DFT results

| crystal | space group | case | functional | remark | result |
|---|---|---|---|---|---|
| zb-Al0.75Sc0.25N:Zn,Zr with Zn on 4.17% and Zr on 4.17% of cation sites | - | fully relaxed, single Al32Sc12Zr2Zn2N48 SQS | r2SCAN+rVV10 | not checked against measurements | cell length a 4.524 Å |
| CH3OH* dissociation into CH3* and OH* on Ir(100) | - | - | r2SCAN+rVV10//rev-vdW-DF2 | the same calculation in rev-vdW-DF2 missed its lab check | forward barrier E_a,fwd, referenced to the adsorbed reactant 1.53 eV; E_TS relative to the gas-phase reactant 0.60 eV |
| a-Al2O3-coated a-InGaZnO4 | - | O vacancy with added N (charge +5; 1.8 Å into the amorphous Al2O3 from the interface; nearest its centre are N at 0.0 Å, O at 1.2 Å and O at 1.2 Å) in a stack | PBEsol on HSE06 geometries | atoms' shifts narrowly missed their lab check; one small model of the interface; includes a wider rearrangement of the stack; an unsure alignment; atoms move off their sites | initial-state O 1s binding energy shift due to the defect, for a single atom 3.0 Å from the defect centre 0.25 eV; initial-state O 1s binding energy shift due to the defect, for a single atom 3.1 Å from the defect centre 0.43 eV; initial-state O 1s binding energy shift due to the defect, for a single atom 3.2 Å from the defect centre 1.19 eV; defect-induced O 1s XPS binding energy shift in the initial-state approximation for an atom located 3.3 Å from the center of the defect, ranked 3rd of the 3 types there in descending order of value 0.62 eV; initial-state contribution to the defect-induced O 1s binding-energy shift ΔE_B of an individual atom 3.3 Å from the defect center (algebraically 2nd highest of 3 distinct shifts at that distance) 1.00 eV; change in O 1s binding energy on introducing the defect (initial-state model, single-atom value, highest among 3 kinds of site 3.3 Å from the defect centre) 1.68 eV |
| InAs | F-43m | [210] tensile deformation with full transverse and shear relaxation | HSE06 on r2SCAN geometries | on a coarse k-mesh that may miss the band edges | bandgap at the r2SCAN peak stress 0.00 eV |
| Ga3AlP4 | P-43m | point defect W_Al, ordered alloy, elemental reference states for all atomic chemical potentials | HSE06 hybrid DFT | a hybrid suits this metal reservoir poorly; not checked against measurements | ΔH_f (E_F = E_VBM + E_g/2) 3.69 eV; most stable charge state with the Fermi level at midgap 1 e; defect formation energy at the valence band maximum (q = +1) 2.55 eV; defect formation energy at the valence band maximum (q = 0) 3.73 eV; defect formation energy at the valence band maximum (q = -1) 5.41 eV |
| rock salt MgO | - | nearest-neighbor Ti_Mg–Li_Mg pair, charge 0, spin 1/2, about Cs symmetry, nucleus: O with 1 Ti at 2.07 Å and 5 Mg at 2.12 to 2.20 Å, 2.07 Å from the atom with the most spin | HSE06 hybrid DFT | - | isotropic hyperfine parameter a for ¹⁷O 1.66 MHz; electron–nuclear dipolar coupling constant T for ¹⁷O (A∥ = A_iso + 2T) -0.27 MHz; ¹⁷O nuclear quadrupole coupling e²Qq/h -0.42 MHz; electric field gradient asymmetry parameter 0.52; net spin within the atom's Voronoi cell -0.004 electrons; p-orbital spin population in the atom's PAW sphere -0.007 electrons |
| silicon segregated at the Ir(111)∥N-terminated wz-AlN(000-1) coincidence interface | - | solute on the most open Ir site, one per 0.77 nm², 4:3 cell match, 30° rotation, AlN strain 1% and 1% | r2SCAN meta-GGA | not checked against measurements; an idealized interface, with no sites tried inside the AlN | segregation energy ΔE_seg from a bulk Ir substitutional site (negative if bound) -1.16 eV |
| CH3C(CH)NH2(ads) → CH2C(CH)NH2(ads) + H(ads) on Al/Cu-terminated θ-CuAl2(101) | - | - | harmonic transition-state theory on optB88-vdW//rev-vdW-DF2 | the same calculation in rev-vdW-DF2 missed its lab check on barriers; the surface itself rearranges | log10 k_b (s⁻¹ per site, unit coverages) at 300 °C 6.4 |
| gaseous NbCl5(PMe3)⁻ | - | doublet, anion of: pentachloro(trimethylphosphine)niobium | ωB97X-D3(BJ) | - | largest Cl–Nb–P bond angle 172 degrees |
| β-ZrF4 (-111) surface | - | ligand transfer F* + TiCl4 → Cl* + TiFCl3, which hands Cl to a top Zr atom (originally bonded to 6 F), A = 1.80 nm² per surface cell | r2SCAN+rVV10 | this method missed its lab check on barriers; a higher saddle may lie on the way | E_a from the adsorbed state 0.24 eV; transition-state energy relative to the separated reactants -0.27 eV; reverse activation energy from the adsorbed products 0.41 eV; overall barrier height with desorption, max(E_j − E_i) for state j after state i 0.74 eV |
| amorphous Al2O3 with 7.2 OH per nm² | - | N atom (bonded to 2 C and Si, and to Al of the surface) of intact adsorbed SiH2(NEt2)2, coverage 0.45 per nm² | r2SCAN ΔSCF on r2SCAN+rVV10 geometries | its lab check passed, but had no case like this; one small patch, and a learned potential made the glass; the surface is metastable, as it has a lower form | E_B(N 1s) (adsorbate-free surface E_vac = 0, calibrated to one experimental line) 404.42 eV |
| aqueous cleavage of the Si-H bond of Si-H at a corner of a ten-atom cage cut from silicon and capped with H, as on a (111) face (a cluster model of silicon) by water (helped by NH3) | - | 1 M etchant, 3 more waters treated explicitly, associative channel, distinct from the lowest-lying path found | ωB97M-V/C-PCM//B3LYP-D4 | this method missed its lab check | ΔG‡ at 25 °C (maximum rise in G from the reactants or any prior minimum) 126.6 kJ/mol |
| the gas-phase reaction Ti(NCO)(OMe)3 → Ti(OMe)3 + NCO | - | - | a collision-limit estimate on ωB97M-V//PBE0-D3(BJ) | not checked against measurements | maximum possible log10 k∞ at 200 °C, k∞ in s⁻¹ -25.7; maximum possible log10 k∞ at 300 °C, k∞ in s⁻¹ -17.8; maximum possible log10 k∞ at 400 °C, k∞ in s⁻¹ -12.2 |
| amorphous In-Ga-Zn oxide (In:Ga:Zn = 2:1:1) | - | O atom (bonded to 3 In and 1 Ga; 3.14 Å from the defect) at interstitial H (charge -1; as H on metal; nearest metals In at 1.8 Å, In at 2.7 Å, Zn at 2.8 Å, Zn at 2.9 Å and Zn at 3.5 Å) | HSE06 on r2SCAN geometries | such values missed their lab check; a learned potential made the glass; usually not the lowest form at this charge | ¹⁷O NMR quadrupolar coupling parameter C_Q -1.55 MHz |
| AlSb | F-43m | Si on Al's site, charge -1, Si relaxed off the site, like an interstitial beside a vacancy, no free-carrier scattering, 1e20 defects/cm³ | r2SCAN + T-matrix and Boltzmann transport | this method missed its lab check on dopants that give free carriers; the defect's scattering is probably a little low | phonon thermal conductivity k_ph at 300 K for a Casimir length of 20 nm 3.82 W/m-K; phonon thermal conductivity k_ph at 300 K for a Casimir length of 100 nm 6.46 W/m-K; phonon thermal conductivity k_ph at 300 K for a Casimir length of 1000 nm 9.36 W/m-K |
| amorphous Ga-Zn oxide (Ga:Zn = 2:1) | - | O atom (neighbours Ga at 1.88 Å (which has 3 O), Ga at 1.90 Å (5 O), Zn at 2.04 Å (5 O); 3.01 Å from the defect) at an O vacancy (charge +1; the missing O was bonded to 2 Ga and 1 Zn; nearest metals Ga at 1.9 Å, Zn at 2.2 Å, Ga at 2.7 Å, Ga at 3.1 Å and Ga at 3.3 Å) | r2SCAN meta-GGA | not checked against measurements; a learned potential made the glass; this form is never the stable one in HSE06 | isotropic hyperfine interaction constant of the ¹⁷O nucleus -46.8 MHz; smallest-magnitude principal value of the ¹⁷O hyperfine tensor -35.1 MHz; ¹⁷O hyperfine tensor eigenvalue of second-largest magnitude -35.4 MHz; largest-magnitude principal component of the oxygen-17 hyperfine interaction -70.0 MHz |
| a-InGaZnO (In:Ga:Zn = 5:1:3) | - | O atom (bonded to 1 In, 1 Ga and 2 Zn at 1.87 to 2.24 Å), sample 6, generated by quenching, no defect introduced | r2SCAN meta-GGA | such values missed their lab check; a learned potential made the glass | ¹⁷O NMR quadrupolar coupling parameter C_Q -1.95 MHz; quadrupolar asymmetry parameter η_Q 0.46 |
| alpha-GaN | - | point defect Rh_i, charge -1, atom: N with 3 Ga at 1.85 to 1.95 Å and 1 Rh at 2.08 Å, 2.1 Å from the defect | HSE06 ΔSCF on r2SCAN geometries | such values missed their lab check | N 1s core-electron binding energy shift (ΔCEBE) relative to the pristine lattice -1.47 eV |
| beryllium-doped GaAlAs2 (P-4m2) with [Be_Ga] = 1.4×10²¹ cm⁻³ (12.5% of that sublattice) | - | ordered alloy, periodically repeated neutral dopants, lattice constants fixed at the undoped r2SCAN values | r2SCAN meta-GGA | the same calculation in HSE06 missed its lab check | relative spin-orbit correction to the hole conductivity mass (host bands held rigid, equal hole density) 19 % |
| single platinum adatom at the B-type step edge, with its triangular microfacet, on aluminum (111) | - | - | transition-state theory on RPBE with r2SCAN+rVV10's prefactor | the same calculation in r2SCAN+rVV10 missed its lab check on barriers; the adatom is metastable, as it's lower once it enters or rearranges the surface; the prefactor is assumed, and may be tenfold off | hop frequency per pathway on the terrace at 25 °C 2.5e+10 s⁻¹; hop frequency per pathway on the terrace at 100 °C 6.1e+10 s⁻¹ |
| TiAl | P4/mmm | freestanding 1.83 nm (110) film, 13 atomic layers thick, Al-terminated on both sides, indices refer to the four-atom unit cell | r2SCAN meta-GGA | magnetic here, unlike the bulk, perhaps spuriously; functionals differ widely on its moments | Fermi-level DOS per atom 0.580 states/(eV atom) |
| magnesium-doped cubic rocksalt AlN (12.5% of cation sites) with a compensating nitrogen deficiency of 4.17% of the N sites | - | fully relaxed, single Al42Mg6N46 SQS | HSE06 on r2SCAN+rVV10 geometries | the same calculation in r2SCAN+rVV10 missed its lab check | relative energy with respect to the wurtzite phase 196.8 meV per formula unit |
| surface reaction cyclo[CH(SiCl2)CHCHCHCH](ads) → Cp(ads) + SiCl2(ads) on Si-terminated HfSi(210) (b < c < a setting) | - | - | r2SCAN+rVV10//rev-vdW-DF2 | not checked against measurements | ΔE of reaction with adsorbates at infinite separation -0.35 eV |
| 4-atom manganese cluster on the bare (001) face of β-Mo2N | - | lowest-energy isomer identified, without surface reaction | r2SCAN+rVV10 | this method missed its lab check; the slab's magnetism may be an artefact; a cluster changed between flat and heaped in this method; its magnetic state differs between methods | binding energy per atom relative to isolated adatoms (positive = bound) 0.42 eV; per-atom atomization energy of the supported cluster, to free atoms and the bare surface 3.27 eV; dissociation energy into adsorbed 2-atom and 2-atom clusters 1.03 eV |